First-principles data

formula  theory  remark  E_TS − E_IS, with the adsorbed reactant as initial state [eV]
cyclo[CH(O)CHCHCHCHCH]* → C6H6* + O* on Ir(111)  optB88-vdW//rev-vdW-DF2  the same calculation in rev-vdW-DF2 missed its lab check  1.23
surface reaction TiI_ad → Ti_ad + I_ad on the Al termination of γ-TiAl(110)  RPBE//rev-vdW-DF2  may include the slab's own magnetism; the top lies below the separated reactants or products  0.85
the reaction CCH2CH2CCCHCHC* → CCHCH2CCCHCHC* + H* on Ru(0001)  optB88-vdW//rev-vdW-DF2  the same calculation in rev-vdW-DF2 missed its lab check  0.58
the reaction CCO* → CO* + C* on Mo(111)  r²SCAN+rVV10//rev-vdW-DF2  the same calculation in rev-vdW-DF2 missed its lab check  0.75
H-transfer step from adsorbed CH2C(O)CHC(CH2)O to the Rh(211) surface, CH2C(O)CHC(CH2)O* → CH2C(O)CHC(CH)O* + H*  optB88-vdW//rev-vdW-DF2  the same calculation in rev-vdW-DF2 missed its lab check  0.69
CH2C(ads) → CH2(ads) + C(ads) on mixed-terminated (Al/Sc) Al3Sc(111)  r²SCAN+rVV10//rev-vdW-DF2  the same calculation in rev-vdW-DF2 missed its lab check  1.67
cleavage of adsorbed SiH2I into adsorbed SiH2 and one I adatom on the Si-terminated (021) face of TiSi2 in the C49 structure (lattice constants ordered a < c < b)  rev-vdW-DF2  this method missed its lab check  0.34
reaction Al(C2H5)(EtCp)* → Al(C2H5)* + (EtCp)* on Al-terminated RuAl(100)  RPBE//rev-vdW-DF2  -  0.45
the reaction MoF3* → MoF2* + F* on Si-terminated tetragonal MoSi2(112)  RPBE//rev-vdW-DF2  further bonds break past the saddle  0.02
H-transfer step from adsorbed COH to the Co(0001) surface, COH* → CO* + H*  r²SCAN+rVV10//rev-vdW-DF2  the same calculation in rev-vdW-DF2 missed its lab check  0.99
Ni(CO)4(a) → Ni(CO)3(a) + CO(a), NiSi(111), Ni/Si termination  RPBE//rev-vdW-DF2  the reactant is unbound in this method, so this means little  0.20
CH2CCHCCH2* → CH2CCHCCH* + H* on Al/Ni-terminated NiAl(110)  optB88-vdW//rev-vdW-DF2  the same calculation in rev-vdW-DF2 missed its lab check  1.11